hafnium nitride (Fm-3m), unsupported 0.64-nm-thick nanosheet with (110) faces, made, conduction along [1-10] at 300 K, 4 atomic planes thick / PBEsol + non-self-consistent spin-orbit coupling on rescaled r2SCAN geometries (remark: not checked against measurements; functionals differ widely on its moments; very sensitive to the Fermi level; run without spin, though it may be magnetic) / ballistic electrical conductance per unit transverse length: 6.06 G₀/nm / ballistic Landauer conductance per cross-sectional area G/A: 0.740 ×10¹⁵ S/m² / ratio of ballistic conductance per cross-sectional area to that of the bulk: 0.645 / CRTA conductivity divided by the bulk value at identical τ: 0.328
rhenium (P6_3/mmc), unsupported 1.78-nm-thick nanosheet with (0001) faces, made, conduction along [11-20] at 300 K, 8 atomic planes thick / DFT-r2SCAN (remark: not checked against measurements) / width-normalized ballistic conductance at ΔEF = -0.2 eV: 30.9 G₀/nm / width-normalized ballistic conductance at ΔEF = -0.1 eV: 27.0 G₀/nm / width-normalized ballistic conductance at ΔEF = +0.1 eV: 22.1 G₀/nm / width-normalized ballistic conductance at ΔEF = +0.2 eV: 22.5 G₀/nm
iridium monosilicide (Pnma), unsupported 3.14-nm-thick nanosheet with (001) faces, made, 40 atomic layers thick, terminated on each side by Si 0.89 Å above the next Ir plane before relaxation, current in the [010] direction at 300 K / DFT-r2SCAN (remark: not checked against measurements) / width-normalized ballistic conductance at ΔEF = -0.2 eV: 22.5 G₀/nm / width-normalized ballistic conductance at ΔEF = -0.1 eV: 25.5 G₀/nm / width-normalized ballistic conductance at ΔEF = +0.1 eV: 25.9 G₀/nm / width-normalized ballistic conductance at ΔEF = +0.2 eV: 25.1 G₀/nm
titanium (P6_3/mmc), unsupported 0.7-nm-thick nanosheet with (0001) faces, made, conduction along [11-20] at 300 K, 3 atomic planes thick / PBEsol on rescaled r2SCAN geometries (remark: not checked against measurements; functionals differ widely on its moments) / width-normalized ballistic conductance at ΔEF = -0.2 eV: 9.50 G₀/nm / width-normalized ballistic conductance at ΔEF = -0.1 eV: 9.44 G₀/nm / width-normalized ballistic conductance at ΔEF = +0.1 eV: 11.2 G₀/nm / width-normalized ballistic conductance at ΔEF = +0.2 eV: 11.3 G₀/nm
ZrSi2 (Cmcm), free-standing 0.55 nm thick (001) film, 3 atomic layers, 300 K, current along [100] / RPBE on rescaled r2SCAN geometries (remark: not checked against measurements) / width-normalized ballistic conductance at ΔEF = -0.2 eV: 4.69 G₀/nm / width-normalized ballistic conductance at ΔEF = -0.1 eV: 4.92 G₀/nm / width-normalized ballistic conductance at ΔEF = +0.1 eV: 5.38 G₀/nm / width-normalized ballistic conductance at ΔEF = +0.2 eV: 4.94 G₀/nm
titanium disilicide (Fddd), unsupported 0.87-nm-thick nanosheet with (111) faces, made, a < b < c setting, 14 atomic layers, Si-terminated on both faces with the cut 0.28 Å above the next Si layer, ordered Cl adlayer of 4.4 atoms/nm² on the top face, 300 K, current along [1-10] / DFT-r2SCAN (remark: not checked against measurements) / ballistic electrical conductance per unit transverse length: 4.30 G₀/nm / ballistic Landauer conductance per cross-sectional area G/A: 0.384 ×10¹⁵ S/m² / ratio of ballistic conductance per cross-sectional area to that of the bulk: 0.617 / CRTA conductivity divided by the bulk value at identical τ: 0.326
tungsten carbide (P-6m2), unsupported 0.71-nm-thick nanosheet with (0001) faces, made, 5 atomic planes, W termination on each side, ordered H adsorption on the top surface at 6.8 atoms nm⁻², [11-20] transport at 300 K / RPBE on rescaled r2SCAN geometries (remark: not checked against measurements) / ballistic electrical conductance per unit transverse length: 5.98 G₀/nm / ballistic Landauer conductance per cross-sectional area G/A: 0.649 ×10¹⁵ S/m² / ratio of ballistic conductance per cross-sectional area to that of the bulk: 2.36 / CRTA conductivity divided by the bulk value at identical τ: 1.81 / fraction of the adsorbate-free film's ballistic conductance along the same lattice direction: 1.15
scandium trialuminide (Pm-3m), unsupported 1.3-nm-thick nanosheet with (110) faces, made, 9 atomic planes, Al termination on each side, ordered N adsorption on the top surface at 4.2 atoms nm⁻², [001] transport at 300 K / RPBE on rescaled r2SCAN geometries (remark: not checked against measurements) / width-normalized ballistic conductance at ΔEF = -0.2 eV: 8.92 G₀/nm / width-normalized ballistic conductance at ΔEF = -0.1 eV: 8.48 G₀/nm / width-normalized ballistic conductance at ΔEF = +0.1 eV: 6.99 G₀/nm / width-normalized ballistic conductance at ΔEF = +0.2 eV: 7.13 G₀/nm
Nb (Im-3m), free-standing 0.7 nm thick (110) film, 3 atomic layers, with 6.4 H atoms/nm² adsorbed in an ordered layer on the top face, 300 K, current along [1-1-1] / PBEsol on rescaled r2SCAN geometries (remark: not checked against measurements) / ballistic electrical conductance per unit transverse length: 10.5 G₀/nm / ballistic Landauer conductance per cross-sectional area G/A: 1.17 ×10¹⁵ S/m² / ratio of ballistic conductance per cross-sectional area to that of the bulk: 0.609 / CRTA conductivity divided by the bulk value at identical τ: 0.453 / fraction of the adsorbate-free film's ballistic conductance along the same lattice direction: 0.765
nickel monosilicide (Pnma), unsupported 3-nm-thick nanosheet with (010) faces, made, 18 atomic layers thick, top surface covered by an ordered nitrogen overlayer at 3.5 atoms nm⁻², T = 300 K, current ∥ [100] / RPBE on rescaled r2SCAN geometries (remark: not checked against measurements) / width-normalized ballistic conductance at ΔEF = -0.2 eV: 18.3 G₀/nm / width-normalized ballistic conductance at ΔEF = -0.1 eV: 18.6 G₀/nm / width-normalized ballistic conductance at ΔEF = +0.1 eV: 21.0 G₀/nm / width-normalized ballistic conductance at ΔEF = +0.2 eV: 22.0 G₀/nm
TaP (I41md), free-standing 1.14 nm thick (001) film, 8 atomic layers, unlike faces with the top one Ta-terminated, with 9 H atoms/nm² adsorbed in an ordered layer on the top face, 300 K, current along the less conductive in-plane <100> axis / DFT-r2SCAN (remark: not checked against measurements) / ballistic electrical conductance per unit transverse length: 4.32 G₀/nm / ballistic Landauer conductance per cross-sectional area G/A: 0.294 ×10¹⁵ S/m² / ratio of ballistic conductance per cross-sectional area to that of the bulk: 5.75 / CRTA conductivity divided by the bulk value at identical τ: 3.17
ScAl (Pm-3m), unsupported 1.43-nm-thick nanosheet with (110) faces, made, conduction along [1-10] at 300 K, 6 atomic planes thick / PBEsol on rescaled r2SCAN geometries (remark: not checked against measurements) / width-normalized ballistic conductance at ΔEF = -0.2 eV: 6.73 G₀/nm / width-normalized ballistic conductance at ΔEF = -0.1 eV: 6.21 G₀/nm / width-normalized ballistic conductance at ΔEF = +0.1 eV: 7.20 G₀/nm / width-normalized ballistic conductance at ΔEF = +0.2 eV: 7.92 G₀/nm
diplatinum silicide (I4/mmm), unsupported 2.96-nm-thick nanosheet with (101) faces, made, 27 atomic layers thick, terminated on each side by Pt 0.82 Å above the next Si plane before relaxation, current in the [010] direction at 300 K / DFT-r2SCAN (remark: not checked against measurements) / ballistic electrical conductance per unit transverse length: 15.3 G₀/nm / ballistic Landauer conductance per cross-sectional area G/A: 0.400 ×10¹⁵ S/m² / ratio of ballistic conductance per cross-sectional area to that of the bulk: 0.805 / CRTA conductivity divided by the bulk value at identical τ: 0.637
NbAs (I41md), free-standing 2.95 nm thick (001) film, 20 atomic layers, unlike faces with the top one Nb-terminated, with 8.3 F atoms/nm² adsorbed in an ordered layer on the top face, 300 K, current along the less conductive in-plane <100> axis / DFT-r2SCAN (remark: not checked against measurements) / ballistic electrical conductance per unit transverse length: 5.16 G₀/nm / ballistic Landauer conductance per cross-sectional area G/A: 0.136 ×10¹⁵ S/m² / ratio of ballistic conductance per cross-sectional area to that of the bulk: 2.69 / CRTA conductivity divided by the bulk value at identical τ: 1.80
molybdenum phosphide (P-6m2), unsupported 1.13-nm-thick nanosheet with (11-20) faces, made, 7 atomic layers thick, top surface covered by an ordered chlorine overlayer at 5.6 atoms nm⁻², T = 300 K, current ∥ [0001] / RPBE on rescaled r2SCAN geometries (remark: not checked against measurements; functionals differ widely on its moments; the adsorbed atoms are so close that they probably repel and overlap) / width-normalized ballistic conductance at ΔEF = -0.2 eV: 6.34 G₀/nm / width-normalized ballistic conductance at ΔEF = -0.1 eV: 6.25 G₀/nm / width-normalized ballistic conductance at ΔEF = +0.1 eV: 6.83 G₀/nm / width-normalized ballistic conductance at ΔEF = +0.2 eV: 6.47 G₀/nm
Pd2Al3 (P-3m1), unsupported 0.44-nm-thick nanosheet with (10-10) faces, made, conduction along [0001] at 300 K, 4 layers of atoms, each face ending in aluminum / DFT-r2SCAN (remark: not checked against measurements; very sensitive to the Fermi level) / ballistic electrical conductance per unit transverse length: 1.09 G₀/nm / ballistic Landauer conductance per cross-sectional area G/A: 0.193 ×10¹⁵ S/m² / ratio of ballistic conductance per cross-sectional area to that of the bulk: 0.444 / CRTA conductivity divided by the bulk value at identical τ: 0.217
Al3Ir (P6_3/mmc), unsupported 1.16-nm-thick nanosheet with (0001) faces, made, conduction along [1-100] at 300 K, slab of 9 atomic layers cleaved to leave Al 1.32 Å above the underlying Al/Ir plane on each face / PBEsol on rescaled r2SCAN geometries (remark: not checked against measurements) / ballistic electrical conductance per unit transverse length: 5.95 G₀/nm / ballistic Landauer conductance per cross-sectional area G/A: 0.397 ×10¹⁵ S/m² / ratio of ballistic conductance per cross-sectional area to that of the bulk: 1.50 / CRTA conductivity divided by the bulk value at identical τ: 1.68 / majority-spin fraction of the ballistic conductance: 68 %
platinum dialuminide (Fm-3m), unsupported 0.83-nm-thick nanosheet with (110) faces, made, conduction along [1-10] at 300 K, 4 atomic planes thick / RPBE on rescaled r2SCAN geometries (remark: not checked against measurements) / ballistic electrical conductance per unit transverse length: 7.37 G₀/nm / ballistic Landauer conductance per cross-sectional area G/A: 0.676 ×10¹⁵ S/m² / ratio of ballistic conductance per cross-sectional area to that of the bulk: 0.781 / CRTA conductivity divided by the bulk value at identical τ: 0.551
nickel (Fm-3m), unsupported 1.84-nm-thick nanosheet with (110) faces, made, conduction along [1-10] at 300 K, 15 atomic planes thick / RPBE on rescaled PBEsol geometries (remark: not checked against measurements) / ballistic electrical conductance per unit transverse length: 35.6 G₀/nm / ballistic Landauer conductance per cross-sectional area G/A: 1.47 ×10¹⁵ S/m² / ratio of ballistic conductance per cross-sectional area to that of the bulk: 0.841 / CRTA conductivity divided by the bulk value at identical τ: 0.832 / majority-spin fraction of the ballistic conductance: 33 %
Ag (Fm-3m), free-standing 1.19 nm thick (111) film, 5 atomic layers, with 6.9 O atoms/nm² adsorbed in an ordered layer on the top face, 300 K, current along [10-1] / PBEsol on rescaled r2SCAN geometries (remark: not checked against measurements) / width-normalized ballistic conductance at ΔEF = -0.2 eV: 8.22 G₀/nm / width-normalized ballistic conductance at ΔEF = -0.1 eV: 8.27 G₀/nm / width-normalized ballistic conductance at ΔEF = +0.1 eV: 9.87 G₀/nm / width-normalized ballistic conductance at ΔEF = +0.2 eV: 8.98 G₀/nm
OsAl (Pm-3m), unsupported 3.15-nm-thick nanosheet with (100) faces, made, conduction along [010] at 300 K, 21 layers of atoms, each face ending in aluminum / DFT-r2SCAN (remark: not checked against measurements) / width-normalized ballistic conductance at ΔEF = -0.2 eV: 50.4 G₀/nm / width-normalized ballistic conductance at ΔEF = -0.1 eV: 47.9 G₀/nm / width-normalized ballistic conductance at ΔEF = +0.1 eV: 42.1 G₀/nm / width-normalized ballistic conductance at ΔEF = +0.2 eV: 37.2 G₀/nm
Pd2Si (P-62m), free-standing 0.32 nm thick (11-20) film, 5 atomic layers, unlike faces with the top one Pd-terminated and cut 0.44 Å above the next Pd layer, 300 K, current along [0001] / RPBE on rescaled r2SCAN geometries (remark: not checked against measurements) / width-normalized ballistic conductance at ΔEF = +0.1 eV: 1.55 G₀/nm
TaN (Fm-3m), free-standing 1.91 nm thick (111) film, 15 atomic layers, both faces Ta-terminated, 300 K, current along [1-21] / PBEsol + non-self-consistent spin-orbit coupling on rescaled r2SCAN geometries (remark: not checked against measurements) / ballistic electrical conductance per unit transverse length: 21.6 G₀/nm / ballistic Landauer conductance per cross-sectional area G/A: 0.882 ×10¹⁵ S/m² / ratio of ballistic conductance per cross-sectional area to that of the bulk: 0.556 / CRTA conductivity divided by the bulk value at identical τ: 0.371
Pt2Al3 (P-3m1), free-standing 1.17 nm thick (10-10) film, 10 atomic layers, both faces Al-terminated, 300 K, current along [0001] / PBEsol on rescaled r2SCAN geometries (remark: not checked against measurements) / width-normalized ballistic conductance at ΔEF = -0.2 eV: 3.21 G₀/nm / width-normalized ballistic conductance at ΔEF = -0.1 eV: 3.20 G₀/nm / width-normalized ballistic conductance at ΔEF = +0.1 eV: 3.51 G₀/nm / width-normalized ballistic conductance at ΔEF = +0.2 eV: 3.85 G₀/nm